orthorhombic intermetallic TiNbCo₄Al₂ (Pmm2, no. 25), +2% strain applied along the [001] axis by GGA-PBEsol -> cell volume per atom 12.6 Å^3/atom
monoclinic zirconium titanium platinum silicide (ZrTi₂PtSi₄) (Pm, no. 6) by WC -> average DOS within approximately ±0.2 eV of the Fermi level 0.578 states/eV per atom